Computed values

We ran r²SCAN ΔSCF on r²SCAN+rVV10 geometries on a surface W atom (bonded to 10 W, and to Cl of the adsorbate; level with the adsorbate-free surface's top heavy atom; one of 6 alike) beside reacted SOCl2 (split into S (on W), O (on W) and 2 × Cl (on W)) on pristine tungsten (110) substrate (coverage 0.88 per nm²) (remark: its lab check passed, but had no case like this; other products may be lower) and found that its W 4f7/2 core-level binding energy (CLBE, Fermi-level reference, aligned to one measured peak) is 31.21 eV, its W 4f7/2 binding energy shift relative to the substrate peak is -0.18 eV, its W 4f7/2 initial-state shift vs. the substrate line is 0.01 eV and its core-hole screening contribution to the W 4f7/2 BE shift relative to the substrate signal is -0.19 eV.